wurtzite gallium(III) arsenide (space group P63mc, no. 186) was studied in PBEsol, where its elastic modulus C13 equals 29.13 GPa, its elastic modulus C33 equals 155.1 GPa, its elastic modulus C44 equals 34.57 GPa, its ν (Hill average) equals 0.245, its empirically estimated Vickers hardness equals 6.459 GPa and its longitudinal wave speed cL in a polycrystal equals 4.891 km/s. Experimentally, GaAs (F-43m) has a Poisson's ratio of 0.24 and a longitudinal speed of sound of 5.24 km/s. Experimentally, GaAs (sphalerite, F-43m) has a Knoop hardness of 7.5 GPa (single crystal, 25 g load, varies with orientation). orthorhombic Ge3O8Pb (space group Cmmm, no. 65) (lattice fixed to that of PbSn3O8) was studied in MACE-MPA-0 (machine-learned potential), where its lowest zone-center optical phonon frequency (negative if imaginary) equals -142.0 1/cm.